HfNb2C2 (C2/m)
functional: r²SCAN+SOC
volume: 13.9 Å³/atom

Ti$_{3}$Pb (Cmcm)
functional: HSE06
lowest optical phonon at the zone centre (negative if imaginary): 61.44 cm⁻¹

AlScSe₂O₆F₂ (Pm)
functional: r²SCAN
lowest optical phonon at the zone centre (negative if imaginary): -77.84 cm⁻¹
mean electronic relative permittivity: 3.159
long-wavelength refractive index (mean over directions): 1.777

La$_{2}$PdGe (Amm2)
functional: PBEsol
volume: 25.4 Å³/atom

Ca$_{2}$OsO$_{6}$ (P$\bar{3}$)
functional: PBEsol
bulk modulus: 83 GPa

Ba$_{3}$O$_{2}$Se (P$\bar{3}$m1), in the unit cell of Ba$_{3}$O$_{2}$S
functional: PBEsol
calculated band gap: 1.29 eV

ordered BeCdSe$_{0.5}$Te$_{1.5}$ (Amm2)
functional: r²SCAN
lowest optical phonon at the zone centre (negative if imaginary): 37.59 cm⁻¹
mean electronic relative permittivity: 7.083
long-wavelength refractive index (mean over directions): 2.661

Hg$_{3}$STe$_{2}$ (P6$_{3}$mc)
functional: HSE06
calculated band gap: 0.00 eV